formula, case, method, remark, result
sphalerite-type cadmium telluride, "sodium-hydrogen pair (Na_Cd–H_i), charge 0, atom: Te with 1 H at 1.66 Å and 3 Cd at 2.92 Å, 1.7 Å from the defect", r2SCAN ΔSCF, "such values missed their lab check, which had only other elements", Te 3d core-level shift relative to the perfect crystal 0.96 eV; Te 3d initial-state CLS vs. defect-free bulk 0.62 eV; ΔEB(Te 3d) due to final-state effects (vs. the pristine host) 0.34 eV
zinc-blende gallium arsenide, "arsenic-tellurium pair (AsGa–TeAs), charge +1, atom: Te with 3 Ga at 2.64 Å, part of the defect", r2SCAN ΔSCF, "such values missed their lab check, which had only other elements; one k-point can split like atoms by about 0.3 eV", Te 3d core-level binding energy shift relative to substitutional Te on the As site in charge state +1 -0.54 eV; Te 3d initial-state CLS vs. Te_As (q = +1) -0.59 eV; final-state screening term in ΔEB(Te 3d) relative to Te_As(q = +1) 0.05 eV